Density, by material and method

cubic double perovskite Ba2YNbO6. Calculations give 5.959 g/cm³ with DFT-PBE, 6.171 g/cm³ with DFT-PBEsol and 6.11 g/cm³ with hybrid DFT (HSE06). Measurements give 6.11 g/cm³.

perovskite YFeO3. Calculations give 5.61 g/cm³ with DFT-PBE, 5.71 g/cm³ with DFT (r2SCAN) and 6.112 g/cm³ with DFT-PBEsol. Experiment gives 5.667 g/cm³ (perovskite, from unit-cell volume).

fcc ScH2. Calculations give 2.952 g/cm³ with DFT-PBEsol, 2.89 g/cm³ with DFT (r2SCAN) and 2.86 g/cm³ with DFT-PBE. Measurements give 2.851 g/cm³ (CaF2 type, 298 K).

NbCoSn (F-43m). Calculations give 8.62 g/cm³ with DFT (r2SCAN), 8.46 g/cm³ with DFT-PBE and 8.789 g/cm³ with DFT-PBEsol. Experiment gives 8.51 g/cm³ (half-Heusler, polycrystal, 99.86% dense, spark plasma sintered, Archimedes).

Ba8Cu3In4N5 (Immm). Calculations give 6.08 g/cm³ with r²SCAN+rVV10. Experiment gives 5.941 g/cm³ (orthorhombic, single crystal, from X-ray cell).

SrAg2Si2 (I4/mmm). Calculations give 6.107 g/cm³ with DFT-PBEsol, 5.816 g/cm³ with DFT-PBE and 6.275 g/cm³ with DFT (LDA). Experiment gives 5.94 g/cm³ (ThCr2Si2 type, X-ray density, X-ray diffraction).

DyMn2O5 (Pbam). Calculations give 6.7 g/cm³ with r²SCAN+U. Experiment gives 6.5 g/cm³ (pycnometry) and 6.6 g/cm³ (X-ray).

HgIn2S4 (Fd-3m). Calculations give 5.755 g/cm³ with DFT-PBEsol, 5.69 g/cm³ with hybrid DFT (HSE06) and 5.66 g/cm³ with DFT (r2SCAN). Measurements give 5.79 g/cm³ (spinel) and 5.815 g/cm³ (spinel, X-ray density).

Na3AlF6 (Fm-3m). Calculations give 2.92 g/cm³ with r²SCAN0, 2.91 g/cm³ with r²SCAN+rVV10 and 2.86 g/cm³ with DFT (r2SCAN). In the lab it is 2.77 g/cm³ (cubic, high-temperature phase, stable above 565 C).

α-PbF2 (Pnma). Calculations give 8.617 g/cm³ with DFT-PBEsol, 8.5 g/cm³ with DFT (r2SCAN) and 8.17 g/cm³ with hybrid DFT (HSE06). Experiment gives 8240 kg/m³, or 8.24 g/cm³ (orthorhombic, 298 K) and 8.44 g/cm³ (orthorhombic, 298 K).

α-SnF2. Calculations give 4.93 g/cm³ with DFT (r2SCAN) and 5.2 g/cm³ with r²SCAN+rVV10. In the lab it is 4.85 g/cm³ (293 K) and 4.8749 g/cm³ (monoclinic, single crystal, 293 K, buoyancy).

GdVO3 (Pnma). Calculations give 7.4 g/cm³ with DFT (r2SCAN) and 7.38 g/cm³ with r²SCAN+U. Measurements give 7.41 g/cm³ (perovskite, from unit-cell volume).